Formula  Space group  Theory  Remark  Mixing energy relative to K2PbSSe and K2PbSTe in the P21/m structure [meV/atom]
K4Pb2S2TeSe  Pm  DFT-LDA  doubtful: it includes the strain energy of another functional's geometry  1.986